First-principles data

r²SCAN run on Na6ZnSn2 in C2/m, monoclinic, (010)-plane biaxial strain: -1.6% finished: E(ε) − E(0) = 2.389 meV/atom, average in-plane stress (tensile positive) = -0.684 GPa